Calculated properties

compound & space group & method & result \\
\hline
monoclinic Mg$_2$Rh$_3$In$_5$ & C2/c & r²SCAN & mean Bader basin volume (Mg) 7.1 Å³; mean Bader basin volume (Rh) 24.0 Å³; mean Bader basin volume (In) 22.1 Å³ \\
monoclinic Ba$_2$Cu$_2$ZrS$_5$ & C2/m & r²SCAN & mean Bader basin volume (Ba) 25.4 Å³; mean Bader basin volume (Cu) 13.0 Å³; mean Bader basin volume (Zr) 12.9 Å³; mean Bader basin volume (S) 26.7 Å³ \\
MoNi3Pt3 & P63/m & r²SCAN & mean Bader basin volume (Mo) 12.8 Å³; mean Bader basin volume (Ni) 10.6 Å³; mean Bader basin volume (Pt) 16.1 Å³ \\
tetragonal Ti$_2$Pd$_9$In & P4/mmm & r²SCAN & mean Bader basin volume (Ti) 9.6 Å³; mean Bader basin volume (Pd) 16.5 Å³; mean Bader basin volume (In) 14.7 Å³ \\